Simulation summary

Q: What does r2SCAN meta-GGA give for the (201) face of strontium copper silicide SrCu<sub>3</sub>Si<sub>2</sub> in C2/m?
A: The surface energy is 0.92 J/m².

Q: What does DFT-LDA give for the (110) intermetallic La<sub>4</sub>Pd<sub>3</sub>Cu surface in Pmm2?
A: The surface energy is 1.01 J/m².

Q: What does r2SCAN meta-GGA give for the (2-1-11) face of strontium cerium hafnium oxide Sr<sub>24</sub>CeHf<sub>5</sub>O<sub>36</sub> in P-3?
A: The surface energy is 1.01 J/m².

Task: estimate the r2SCAN meta-GGA result for the (21-31) surface of Sr6P3N in R-3.
Answer: surface energy 0.61 J/m²

Task: estimate the r2SCAN meta-GGA result for the (101) face of hafnium molybdenum nitride HfMoN<sub>2</sub> in Pnma.
Answer: surface energy 2.02 J/m²

Q: What does r2SCAN meta-GGA give for the (010) orthorhombic Ca<sub>3</sub>AsN surface (remark: may be polar)?
A: The surface energy is 1.11 J/m².

Task: estimate the r2SCAN meta-GGA result for the (11-1) face of neodymium cobalt oxide Nd<sub>5</sub>Co<sub>2</sub>O<sub>12</sub> in C2/m.
Answer: surface energy 0.94 J/m²

Task: estimate the r²SCAN+rVV10 result for the (213) intermetallic Er<sub>5</sub>Tl<sub>3</sub> surface in I4/mcm.
Answer: surface energy 1.31 J/m²

Q: What does DFT (PBEsol) give for the (10-1) Sr<sub>16</sub>MoSi<sub>7</sub>O<sub>32</sub> surface in P1 (remark: perhaps lowered by a distortion)?
A: The surface energy is 0.81 J/m².

Q: What does r2SCAN meta-GGA give for the (210) face of zirconium molybdenum germanide ZrMoGe in Pnma?
A: The surface energy is 1.94 J/m².

Q: What does r2SCAN meta-GGA give for the (10-11) surface of β-YAl3 in R-3m?
A: The surface energy is 1.26 J/m².

Q: What does r2SCAN meta-GGA give for the (10-11) face of barium manganate(V) (Ba<sub>3</sub>Mn<sub>2</sub>O<sub>8</sub>) in R-3m?
A: The surface energy is 0.66 J/m².